DFT results

palladium cluster containing 6 atoms, supported on molybdenum(110) (adsorbed without reacting with the surface) was studied in RPBE (remark: the same calculation in r2SCAN+rVV10 missed its lab check), where its energy of the heaped or upright form less the flat-lying form equals 1.68 eV.

Within DFT (r2SCAN), amorphous indium zinc oxide (In:Zn = 1:3 in atomic ratio) with interstitial hydrogen (defect charge state -1, H environment: 3 bonded Zn (1.63, 1.80, 1.83 Å), nearest O (2.44 Å)) (remark: a learned potential made the glass; this method's wavenumbers just missed their lab check) is found to have a frequency of the highest harmonic H mode of 1483 cm⁻¹ and a QTAIM charge of H of -0.43 e.

An O atom (bonded to 1 In, 2 Ga and 1 Zn; 3.81 Å from the defect) at an O vacancy (charge +2; the missing O was bonded to 1 In and 2 Ga; nearest metals Ga at 2.1 Å, In at 2.2 Å, Ga at 2.4 Å, Zn at 3.0 Å and Ga at 3.0 Å) in InGaZnO4 quenched into the amorphous state at 270 K ps⁻¹ was studied in DFT (r2SCAN) (remark: such values missed their lab check; a learned potential made the glass; includes a lasting rearrangement of the glass), where its ¹⁷O QCC (C_Q) equals -1.93 MHz and its quadrupolar asymmetry parameter ηQ equals 0.41.

the reaction HCHO* → HCO* + H* on Si-terminated tetragonal MoSi2(112) was studied in harmonic transition-state theory on RPBE//rev-vdW-DF2, where its log10(k1/s⁻¹), forward step, T = 200 °C equals 1.0, its log10(k1/s⁻¹), forward step, T = 300 °C equals 3.1, its log10(k1/s⁻¹), forward step, T = 400 °C equals 4.6, its lg(k_rev/s⁻¹) at 300 °C, site-normalised, unit coverages equals 4.8 and its log10 of the reactive sticking probability at 300 °C equals -4.6.

Within r2SCAN+rVV10, single Sb adatom on a free-standing pristine 1H-MoSe2 monolayer (at the site where it adsorbs) is found to have a Bader effective charge of Sb, positive for electron loss of 0.08 e, a Hirshfeld moment on Sb of 2.57 μ_B, a total magnetic moment of 3 μ_B and a nearest-neighbor Sb–Se distance of 3.52 Å.

Nickel replacing hafnium (Ni_{Hf}) in monoclinic hafnium(IV) oxide (space group P2_1/c, #14) (total magnetic moment 2 μB for q = -2 and 1 μB for q = -3) was studied in DD-r2SCAN (remark: the carrier changes its orbital on the way; one vibration describes it poorly; from an extrapolated curve; such barriers missed their lab check, and real ones can be far lower), where its Marcus electron-capture barrier, q = -2 equals 0.25 eV.

Within harmonic transition-state theory on optB88-vdW//rev-vdW-DF2, the reaction Rh(cod)(Cp)* → Rh(cyclo[CH2CH2CHCHCH2CHCHCH])(Cp)* + H* on Rh(111) precovered with 10.2 H per nm² (1.57 nm² cell, cod: 1,5-cyclooctadiene) (remark: the same calculation in rev-vdW-DF2 missed its lab check on clean surfaces' barriers; any barrier to entering the layer is left out; may be too fast, as any rise to the separated fragments isn't counted) is found to have a log10(reaction probability per collision from the gas) at 300 °C, site blocking by the layer ignored of 0.0.

Within r2SCAN+rVV10, an O atom (bonded to C and Si, and to Ru of the surface; one of 2 alike) of intact adsorbed Si(OEt)4 on Ru(0001), with a quarter layer of O in hcp hollows (2×2) (coverage 0.99 per nm²) is found to have a bonded O–C distance of 1.45 Å, a bonded O–Si distance of 1.64 Å, an O–Ru(surf) bond length of 2.49 Å and a Δz above the uppermost heavy atom of the adsorbate-free surface of 1.4 Å.

Within DFT (r2SCAN), C on O's site next to interstitial H in alpha-quartz SiO2 (space group P3221) (net spin 0 μB at charge +1 and 1 μB at charge 0) (remark: such energies were too low in their lab check) is found to have a vertical PL energy, conduction band electron captured by the defect at q = +1 of 4.84 eV and a vertical optical ionization energy, hole to the valence band, initial charge state +1 of 1.77 eV.

Within DFT (r2SCAN), Y-substituted wurtzite Al0.75Sc0.25N (16.7% cation-site substitution) ((0001) film, 0% biaxial strain, one Al28Sc12Y8N48 SQS, single-domain) (remark: the same calculation in r2SCAN+rVV10 missed its lab check) is found to have an effective d33 of a film clamped by its substrate, along the film normal of 12.55 pm/V.

A Si atom (bonded to 3 C and Cl) of intact adsorbed SiMe3Cl on a-Al2O3 (7.2 F/nm²) (adsorbate coverage of 0.90 per nm²) was studied in HSE06 ΔSCF on r2SCAN+rVV10 geometries (remark: its lab check passed, but had no case like this; one small patch, and a learned potential made the glass; the surface is metastable, as it has a lower form), where its silicon 2p3/2 ionisation energy referred to the adsorbate-free surface's vacuum level after calibration against a single measured line equals 107.71 eV.

wurtzite GaN with 8.33% Zn and 8.33% Hf on the cation sublattice ((0001) film, 0% biaxial strain, one Ga40Zn4Hf4N48 SQS, single-domain) was studied in DFT (r2SCAN) (remark: the same calculation in r2SCAN+rVV10 missed its lab check), where its effective d33 of a film clamped by its substrate, along the film normal equals 3.34 pm/V.

Within B2GP-PLYP-D3(BJ)//ωB97X-D3(BJ), the gas-phase dissociative electron attachment e⁻ + BMe(NH3) → B(NH3)⁻ (as loosely held pieces) + CH3 (remark: not checked against measurements) is found to have a thermochemical onset at 0 K of -0.05 eV.

A Zn atom (bonded to 4 O; 3.32 Å from the defect) at an O vacancy (charge 0; the missing O was bonded to 1 In and 3 Zn; nearest metals In at 1.9 Å, Zn at 2.0 Å, Zn at 2.5 Å, Zn at 2.6 Å and Zn at 3.3 Å) in a-In-Zn-O (cation ratio In:Zn = 1:2) was studied in LAK on r2SCAN geometries (remark: such values missed their lab check; a learned potential made the glass; the structure isn't a minimum in HSE06; includes a lasting rearrangement of the glass; the sign means little, as η is near 1), where its ⁶⁷Zn quadrupolar coupling constant C_Q equals -10.8 MHz.

Within r2SCAN+rVV10, the reaction BH3(g) → BH2* + H* (dissociative adsorption) at the two atoms of one dimer (bare Ge and bare Ge) on clean Ge(001)-2x1 (surface cell area 2.56 nm²) (remark: this method missed its lab check on barriers; other bonds change too) is found to have a reverse barrier of 0.16 eV.

Within ωB97M-V//r2SCAN+rVV10, tetrakis(dimethylamido)hafnium adsorbed on a full inhibitor layer of butylamine (bound by BuNH2 → C4H11N*; 1.7 per nm²), less one molecule per cell, on amorphous Si3N4 with surface densities of 4.3 NH2 and 4.3 NH per nm² (1.16 nm² surface unit cell) (remark: not checked against measurements; one patch of a glass that a learned potential made; the slab has a lower form) is found to have an adsorption energy of the intact molecule, negative when bound of -1.79 eV.

Within rev-vdW-DF2//r2SCAN+rVV10, butylamine adsorbed on bare tungsten(110) (1.13 nm² surface unit cell) (remark: this method missed its lab check on desorption) is found to have an adsorption energy of the intact molecule, negative when bound of -1.60 eV.

Within transition-state theory on rev-vdW-DF2//r2SCAN+rVV10, (dimethylamino)trimethylsilane adsorbed on Cl-passivated Si(100)-2×1 with each dimer atom bonded to one Cl (1.18 nm² surface unit cell) (remark: not checked against measurements) is found to have a base-10 logarithm of the rate constant for desorption of the intact molecule in s⁻¹ at 150 °C of 12.9.

hexagonal Zr-Pt compound Zr5Pt3 (space group P6_3/mcm, #193) (r²SCAN geometry) was studied in DFT (PBEsol), where its Sharvin conductance per unit area through the (0001) plane equals 0.644 ×10¹⁵ S/m², its Sharvin conductance per unit area through the (10-10) plane equals 0.339 ×10¹⁵ S/m², its Sharvin conductance per unit area through the (11-20) plane equals 0.344 ×10¹⁵ S/m² and its Sharvin conductance per unit area through the (10-11) plane equals 0.580 ×10¹⁵ S/m².

Within r2SCAN+rVV10 on rescaled rev-vdW-DF2 geometries, outward diffusion of O at the Nb(110) surface (1.6 O atoms/nm², from its most stable site 2.15 to 4.3 Å deep to that up to 2.15 Å deep) is found to have an overall classical barrier height (ZPE excluded) of 1.61 eV.

parallel-stacked bilayer BN sliding from the Ab Bc to the Ab Ca configuration (under -4% biaxial strain, stacking listed bottom to top, anions in uppercase) was studied in optB86b-vdW (remark: not checked against measurements; sensitive to the choice of valence shells), where its line energy of a shear domain wall in the Frenkel-Kontorova model equals 0.692 eV/nm, its Frenkel-Kontorova tensile soliton energy equals 1.195 eV/nm and its tensile DW width (FK model) equals 12.35 nm.

Within RPBE//rev-vdW-DF2, a (101)-oriented surface of orthorhombic rhodium silicide Rh2Si (space group Pnma, #62) (outer planes as cut: Si/Rh/Rh/Rh at depths of 0.0/0.2/0.5/0.7 Å, number 1 by rising energy of 2 such terminations, which differ deeper down, axes: 5.5 × 3.9 × 7.4 Å) (remark: not checked against measurements) is found to have an electron work function of 4.62 eV.

Σ11 (113)[1-10] symmetric tilt grain boundary of CaF2-structured CoSi2 with substitutional Al on Si sites (solute concentration per unit boundary area: 1.07 nm⁻²) was studied in DFT (r2SCAN), where its nearest-neighbor Al-Co distance (shortest) equals 2.42 Å, its nearest-neighbor Al-Si distance (shortest) equals 2.55 Å and its extra boundary-normal displacement of the grains compared with the clean boundary (positive = expansion) equals 0.01 Å.

aluminum and tantalum co-doped tetragonal-phase HfO2 (P42/nmc), at 6.25% and 6.25% of cation sites, respectively (in-plane lattice fixed to the polar phase's (001) plane at -2% biaxial strain, most stable orientation of this phase, one Hf28Al2Ta2O64 special quasirandom structure) was studied in r2SCAN+rVV10 (remark: the tetragonal cell is distorted, and is tetragonal only on average), where its cell volume normalised by the number of cation sites equals 32.74 Å³ and its mean in-plane stress (tensile positive) equals -4.5 GPa.